First-principles data

crystal & symmetry & theory & remark & result \\
\hline
Rh$_{3}$MgB & Imm2, No. 44 & DFT (r2SCAN) & - & magnetic moment 0.09 μB/atom \\
PtTi$_{6}$Te$_{2}$ & P-62m, No. 189 & DFT (r2SCAN) & metallic, and in good metals electrons carry most of the heat & electronic thermal conductivity by Wiedemann Franz at 300 K 12 W/(m K); bulk over shear modulus 2.26; longitudinal sound speed 5.30 km/s; transverse sound speed 2.80 km/s; mean sound speed 3.13 km/s; Debye temperature 355 K; minimum lattice thermal conductivity 0.88 W/(m K) \\
Cu$_{3}$Rh$_{2}$Sc$_{4}$ & C2/m, No. 12 & DFT (r2SCAN) & - & wavelength (dip in reflectance) 510 nm; reflectance (dip in reflectance) 39 % \\
Zn$_{4}$Zr$_{3}$ & I4/mmm, No. 139 & DFT (r2SCAN) & - & formation energy -0.21 eV/atom \\
K$_{2}$IF & P4/nmm, No. 129 & r2SCAN+rVV10 & - & electron mass (in the ab plane) 0.38 m_e; electron mass (along c) 0.48 m_e \\
ordered Sn$_{0.125}$Ge$_{0.875}$ & P-43m, No. 215 & DFT (r2SCAN) & - & permittivity at 633 nm (ε1) 16; permittivity at 633 nm (ε2) 15 \\
ZrAg2Zn & P4mm & DFT (r2SCAN) & - & formation energy -0.08 eV/atom \\
GaCuMgCa & C2/m, No. 12 & DFT (r2SCAN) & - & wavelength (dip in reflectance) 410 nm; reflectance (dip in reflectance) 54 % \\
HfAg$_{2}$S$_{3}$ & C2/m, No. 12 & r2SCAN shifted to the HSE06 gap & - & refractive index at long wavelengths 2.85; electronic permittivity 8.14; refractive index at 589 nm 3.23; birefringence at long wavelengths 0.041; birefringence at 589 nm 0.074; onset of direct absorption at 1 per μm 2.27 eV \\
Pt$_{5}$ScB & P4/mmm, No. 123 & DFT (r2SCAN) & - & volume 14.5 Å³/atom \\
Fe$_{4}$Nb$_{3}$Ge$_{4}$ & Immm, No. 71 & DFT (r2SCAN) & - & magnetic moment 0.00 μB/atom \\
Pu$_{2}$URb$_{2}$Se$_{6}$ & C2/m, No. 12 & r2SCAN+rVV10 & - & nearest neighbours (U–Se) 2.84 Å; nearest neighbours (Pu–Se) 2.91 Å; nearest neighbours (Rb–Se) 3.45 Å \\